1. a-SiO₂ with an OH site density of 4.1 sites/nm², reaction [C2F3O2]* + Ru(tmm)(CO)3 → [C2F3O2]Ru(tmm)(CO)2* + CO (Ru(tmm)(CO)3 = tricarbonyl(trimethylenemethane)ruthenium) at a full inhibitor layer of CF3COOH (bound by CF3COOH + OH* → C2O2F3* + H2O; 3.4 per nm²), 1.45 nm² supercell, gas pressure 10 Pa: transition-state theory on HSE06-D3(BJ)//r²SCAN+rVV10 (remark: not checked against measurements; an unconfirmed saddle; one patch of a glass that a learned potential made; the slab has a lower form; with estimated vibrations) Arrhenius parameter Ea for the rate constant from the adsorbed state at 250 °C 1.86 eV, log10 of the surface reaction rate constant relative to the adsorbed state, k in s⁻¹, T = 250 °C -6.0, decadic logarithm of the reverse reaction rate constant, k in s⁻¹, at 250 °C 7.6, log10 γ (γ = reaction probability per collision) at 250 °C -19.7
2. amorphous Si₃N₄ with 4.3×10¹⁴ cm⁻² NH₂ and 4.3×10¹⁴ cm⁻² NH, reaction Ru(tmm)(CO)3 → Ru(tmm)(CO)2* + CO (Ru(tmm)(CO)3 = tricarbonyl(trimethylenemethane)ruthenium) at a full inhibitor layer of trichloro(propyl)silane (bound by Si(nPr)Cl3 + H* → SiC3H7Cl2* + HCl; 2.6 per nm²), 1.16 nm² supercell, gas pressure 10 Pa: transition-state theory on optB88-vdW//r²SCAN+rVV10 (remark: not checked against measurements; a higher saddle may lie on the way; from a constrained structure, not a true saddle; its edge-sharing tetrahedra may be unusually reactive; one patch of a glass that a learned potential made; the slab has a lower form; with estimated vibrations) Arrhenius parameter Ea for the rate constant from the adsorbed state at 250 °C 2.43 eV, log10 of the surface reaction rate constant relative to the adsorbed state, k in s⁻¹, T = 250 °C -9.9, decadic logarithm of the reverse reaction rate constant, k in s⁻¹, at 250 °C 6.0, log10 γ (γ = reaction probability per collision) at 250 °C -20.6